Task: estimate the DFT-r2SCAN result for Ba3Ga4Ge2 (space group C2/m, no. 12) (+1.5% equibiaxial strain in (001)).
Answer: density of states N(E) averaged over approximately E_F ± 0.2 eV 0.384 states/eV per atom, ΔE vs. the undeformed cell 3.616 meV atom⁻¹ and average of the two in-plane principal stresses (tension taken as positive) 1.438 GPa